compound & case & method & remark & E$_{th}$ (thermochemical, 0 K) [eV] \\
\hline
gas-phase dissociative electron attachment e⁻ + ZnMe(SMe) → ZnMe⁻ + SMe & - & CCSD(T)//ωB97X-D3(BJ) & not checked against measurements & 2.63 \\
the gas-phase ion-pair formation e⁻ + RuMeCl2 → RuMeCl⁺ + Cl⁻ + e⁻ & - & ωB97M-V//ωB97X-D3(BJ) & not checked against measurements & 8.19 \\
gas-phase dissociative electron attachment e⁻ + SbH2(iPr) → SbH(iPr)⁻ + H & - & B2GP-PLYP-D3(BJ)//ωB97X-D3(BJ) & not checked against measurements & 1.58 \\
the gas-phase ion-pair formation e⁻ + BCl2(OiPr) → BCl2⁻ + OiPr⁺ (rearranged) + e⁻ & - & ωB97M-V//ωB97X-D3(BJ) & not checked against measurements & 10.09 \\
gas-phase dissociative electron attachment e⁻ + NEtMe → NEt⁻ + CH3 & parent molecule: ethylmethylaminyl radical & CCSD(T)//ωB97X-D3(BJ) & not checked against measurements; spin-contaminated & 2.88 \\
gas-phase dissociative ionization e⁻ + Hf(OMe)4(OH2) → Hf(OMe)3(OH2)⁺ + OCH3 + 2 e⁻ & - & ωB97M-V//ωB97X-D3(BJ) & not checked against measurements & 9.54 \\
gas-phase ion-pair formation e⁻ + RuCp(SiH3)(CO) → Ru(SiH3)(CO)⁺ (rearranged) + Cp⁻ + e⁻ & - & ωB97M-V//ωB97X-D3(BJ) & not checked against measurements & 9.55 \\
ReOF$_{2}$⁺ formation from gas-phase ReOF$_{3}$ (e⁻ + ReOF$_{3}$ → ReOF$_{2}$⁺ + F + 2e⁻) & - & B2GP-PLYP-D3(BJ)//ωB97X-D3(BJ) & not checked against measurements; a ground state's spin is unsure & 13.75 \\
dissociative electron capture by gaseous COI$_{2}$ to give CI$_{2}$⁻ and atomic oxygen & - & CCSD(T)//ωB97X-D3(BJ) & not checked against measurements & 5.03 \\
dissociative electron capture by gaseous HfOF$_{2}$ to give HfF$_{2}$⁻ and atomic oxygen & - & B2GP-PLYP-D3(BJ)//ωB97X-D3(BJ) & not checked against measurements & 6.08 \\
gas-phase dissociative electron attachment e⁻ + Zn(NEtMe)2 → Zn(NEtMe) + NEtMe⁻ & - & ωB97M-V//ωB97X-D3(BJ) & not checked against measurements & 2.49 \\
the gas-phase ion-pair formation e⁻ + AgCl(C2H4) → AgCl⁻ + C2H4⁺ + e⁻ & - & B2GP-PLYP-D3(BJ)//ωB97X-D3(BJ) & not checked against measurements & 9.95 \\